Computed values

We ran r²SCAN on Pd2Au4InSn7 intermetallic [P1, no. 1] and found that its calculated band gap is 0.0 eV.
When the (11-20) surface plane of InSn2Te3 (indium tin telluride) [P-3m1, no. 164] (slab thickness = 6.6 Å) is calculated with PBEsol, the calculated band gap is 0.0 eV.
We ran HISS+SOC on the (11-20) surface of Cs2SiH6 [P-3m1] (11.5 Å film) and found that its calculated band gap is 3.2 eV.
We ran HSE06 on the (010) surface of Ga5AlP4As2 [Cm] (11.7 Å film) and found that its calculated band gap is 1.7 eV.